At the DFT-r2SCAN level, lanthanum oxytelluride (001) in I4/mmm shows a surface energy per unit area of 0.70 J/m².
According to DFT-r2SCAN, NbNd2KO6 (011) in P2_1/c (different surface termination) has a surface energy per unit area of 0.84 J/m².
At the DFT-r2SCAN level, SnCu2Te3 (031) in Imm2 shows a surface energy per unit area of 0.31 J/m².
According to DFT-r2SCAN, willemite-type zinc germanate (10-10) has a surface energy per unit area of 1.12 J/m².
According to DFT-r2SCAN, the (31-2) surface of BaBi2O4 in C2/c has a surface energy per unit area of 0.25 J/m².
According to r²SCAN+rVV10, BST50 (201) in P4/mmm has a surface energy per unit area of 1.43 J/m².
At the DFT-r2SCAN level, ScSi3 (150) in Cmcm shows a surface energy per unit area of 1.06 J/m².
According to DFT-r2SCAN, Y4BaSi5O17 (001) in P2_1/m has a surface energy per unit area of 1.26 J/m².
At the DFT-r2SCAN level, Ta3Si2 (211) in P4/mbm shows a surface energy per unit area of 2.13 J/m².
According to r²SCAN+rVV10, Cu2PbS2 (012) in Pnma has a surface energy per unit area of 0.59 J/m².
At the DFT-r2SCAN level, Nb2HfThC4 (10-1) in P2/m shows a surface energy per unit area of 1.24 J/m².
According to DFT-r2SCAN, the (102) surface of Dy2SbSe in Pmmn has a surface energy per unit area of 0.55 J/m².
At the DFT-r2SCAN level, Pd5Co4 (301) in I4/mmm shows a surface energy per unit area of 1.65 J/m².
At the DFT-r2SCAN level, Ga2Zr3 (201) in P4/mbm shows a surface energy per unit area of 1.77 J/m².
According to r²SCAN+rVV10, Bi4Zn3Sb2 (21-1) in P-1 has a surface energy per unit area of 0.41 J/m².
According to DFT-r2SCAN, TaCuO3 (10-10) in R-3c has a surface energy per unit area of 0.69 J/m².
According to DFT-r2SCAN, RhNi2Zr (100) in P4/mmm has a surface energy per unit area of 2.45 J/m².
At the r²SCAN+U level, the (213) surface of EuMoO4 in I41/a shows a surface energy per unit area of 0.74 J/m².
According to DFT-r2SCAN, Ag2MgCa6 (011) in Immm has a surface energy per unit area of 0.63 J/m².
According to DFT-PBEsol, SnTi2CaO6 (010) in Amm2 has a surface energy per unit area of 0.93 J/m².
According to DFT-r2SCAN, W5Ta2 (0001) in R-3m has a surface energy per unit area of 3.68 J/m².
At the DFT-r2SCAN level, Nb4MgO10 (111) in P1 (remark: may be polar) shows a surface energy per unit area of 1.20 J/m².
According to DFT-r2SCAN, MgBC (0001) in P-6m2 has a surface energy per unit area of 0.27 J/m².
According to DFT-r2SCAN, the (101) surface of Sr3Ga2O6 in I4/mmm has a surface energy per unit area of 0.93 J/m².
According to DFT-r2SCAN, Co2Tb3Ge4 (100) in C2/m has a surface energy per unit area of 1.32 J/m².
According to DFT-r2SCAN, CoFe6 (10-11) in R-3m has a surface energy per unit area of 2.77 J/m².
According to DFT-r2SCAN, Ga3Ta5 (111) in I4/mcm has a surface energy per unit area of 2.48 J/m².
According to DFT-r2SCAN, Ti4Sr3BaO12 (211) in I4mm has a surface energy per unit area of 1.16 J/m².
At the DFT-r2SCAN level, AlZr2Si2 (201) in P4/mbm shows a surface energy per unit area of 1.35 J/m².
According to DFT-r2SCAN, AlNiZr (10-11) in P-62m (non-spin-polarized) has a surface energy per unit area of 2.12 J/m².
According to DFT-r2SCAN, Zr5Sb3Se (30-34) in P6_3/mcm has a surface energy per unit area of 0.98 J/m².
At the DFT-r2SCAN level, Al3Zr5N (10-11) in P6_3/mcm shows a surface energy per unit area of 1.90 J/m².